Simulation summary

With PET-OMat-S (machine-learned potential), we obtain for the ordered In$_{0.75}$Ga$_{0.25}$N (010) surface (space group Cm) (thickness t = 3.4 Å) an E$_{surf}$ of 1.01 J/m2.
Calculations on the HfCoNiSi$_{2}$ (100) surface (space group I-4m2) (thickness t = 7.5 Å) with DFT-r2SCAN yield an E$_{surf}$ of 2.59 J/m2.
Calculations on a (100)-oriented surface of LiGaO$_{2}$ (lithium gallium oxide) (space group Pna2$_{1}$) (thickness t = 10.8 Å) with PW91 (remark: doubtful: it includes the strain energy of another functional's geometry) yield an E$_{surf}$ of 1.40 J/m2.
With DFT-r2SCAN, we obtain for a (010)-oriented surface of Pb$_{2}$ZrTiO$_{6}$ (PZT 50/50) (space group Amm2) (thickness t = 4.0 Å) (remark: doubtful: it includes the strain energy of another functional's geometry) an E$_{surf}$ of 1.13 J/m2.